First-principles data

Task: estimate the DFT-LDA result for Ag5CuSn6 (space group P-3m1) (-0.5% biaxial strain in the (0001) plane).
Answer: V/N 20.8 A^3/atom

Task: estimate the PET-OMAD-S+D3(BJ) (machine-learned potential) result for ordered Sc₀.₇₅In₀.₂₅N (space group R3̄m).
Answer: V/N 11.2 A^3/atom

Q: What does DFT (PBE) give for Zr₄CSb₄ (space group I4/mmm) (with the lattice vectors of Zr₄CAs₄)?
A: The density of electronic states g(E) within roughly 0.2 eV on either side of the Fermi level is 0.744 states/eV per atom.

Q: What does DFT (PBEsol) give for ordered CdSe₀.₇₅S₀.₂₅ (space group Pm3̄m) (biaxially strained by +2% in the (001) plane)?
A: The mass density is 6.741 g cm⁻³, the mean nearest-neighbor separation is 2.745 Å, the distance from cadmium to the closest atom in its first coordination shell is 2.745 Å, the distance from Cd to its farthest first-shell neighbor is 2.839 Å and the relative change in the (001) interplanar spacing is -1.368 %.

Task: estimate the DFT (r2SCAN) result for IrCu2Al3 (space group Cmmm) (+3.6% biaxial strain in the (001) plane).
Answer: distance from Al to its farthest first-shell neighbor 3.082 Å and relative change in the (001) interplanar spacing -3.537 %

Q: What does MACE-MPA-0 (machine-learned potential) give for CrNb3N4 (space group R-3m)?
A: The ΔEf is -0.81 eV/atom.

Task: estimate the DFT (PBE) result for Ta2ZnSn (space group Pmmm) (remark: doubtful).
Answer: average band velocity magnitude at EF 4.601 10⁵ m/s

Task: estimate the DFT (PBEsol) result for MnCrC₂ (space group Amm2).
Answer: density of electronic states g(E) within roughly 0.2 eV on either side of the Fermi level 0.470 states/eV per atom and average band velocity magnitude at EF 3.659 10⁵ m/s